Computed values

Crystal, Space group, Case, Theory, Remark, Result, experiment
Ge3N4, P31c, -, PBEsol, -, bulk modulus 174 GPa, bulk modulus = 178 GPa (α)
hafnium silicate (HfSiO4), F-43m, -, PET-MAD-S 1.6+D3(BJ) (machine-learned potential), -, bulk modulus 110 GPa, -
ReNbTe4, P3m1, at a pressure of 1.5 GPa, rev-vdW-DF2, -, density of electronic states g(E) within roughly 0.2 eV on either side of the Fermi level 0.754 states/eV per atom; spin polarization near E_F 22.26 %; largest atomic spin magnetic moment 0.650 μB, -
AlInSb2, P-4m2, under uniaxial strain of +1.5% in the [001] direction, HSE06@PBE, -, calculated lowest direct band-gap energy E_dir 1.270 eV, -
Hf2GeSiO8, I-4, -, PBEsol, -, static relative permittivity 16.1, -
Ge2OF2, C2/m, -1.5% biaxial strain in the (001) plane, r2SCAN+rVV10, doubtful: two programs disagree under rev-vdW-DF2, lattice parameter b 7.556 angstrom; average nearest-neighbor distance 1.914 angstrom; largest Ge–ligand distance in the first coordination shell 1.931 angstrom, -
LaFeTi2O6, I-42m, -, r²SCAN, -, net magnetic moment μ 0.30 μ_B/atom, -
Ni2Cu, Fm-3m, at a pressure of 20 GPa, PW91, -, net magnetic moment μ 0.31 μ_B/atom, -
WMoS4, R3m, -1.2% biaxial strain in the (0001) plane, PBE+D3(BJ), -, "hole effective mass (harmonic mean over directions) 0.717 m₀; strain-induced change in total energy 4.752 meV atom⁻¹; average in-plane normal stress (+ tensile, − compressive) -3.620 GPa", -
InScN2, P-4m2, fixed GaScN2 cell, PBEsol, without LO-TO splitting, ω_max(Γ) 704 cm^-1, -
4H-germanium, -, "(0001) biaxial strain, ε = -1%", Tersoff (force field), -, lowest ω_opt(Γ) (< 0 if imaginary) 76.71 cm^-1, -
MnTe, I-4m2, -, PBEsol, -, lattice constant a 4.402 angstrom; unit-cell edge length c 6.044 angstrom; density 5.176 g/cc; average nearest-neighbor distance 2.670 angstrom; shortest center-to-vertex distance in the Te coordination polyhedron 2.670 angstrom; largest Te–ligand distance in the first coordination shell 2.670 angstrom, "MnTe (hexagonal, P63/mmc): density = 6 g/cm³ (298 K)"
FePtNi2, Pmmm, "(001) biaxial strain, ε = -2.4%", EAM (force field), -, average volume per atom 11.3 Å³ per atom, -
VSnSe4, P2/m, -1.5% uniaxial strain along [010], rVV10, -, calculated band gap 0.00 eV, -
Ti2W2MoS10, -, sheet, PBEsol, -, formation energy -1.00 eV atom⁻¹, -
InAl2PAs2, Imm2, -, PET-OMAD-S (machine-learned potential), -, formation energy -0.37 eV atom⁻¹, -